Q: What does DFT (r2SCAN) give for RuWO4 [I4_1md, #109] (remark: doubtful: the cell and its end members may not have kept one structure)?
A: The ΔE_mix vs. P42/mnm RuO2 and P42/mnm WO2 is -175.2 meV per atom.